- rubidium yttrium cesium sulfide RbY2CsS4 (space group P-6m2): PBEsol+SOC atomic volume 27.1 Å3/atom
- 1T-SnSe2, -1% strain applied along the [0001] axis: rev-vdW-DF2 (remark: without LO-TO splitting) highest phonon wavenumber at q = 0 (without LO–TO splitting) 234 1/cm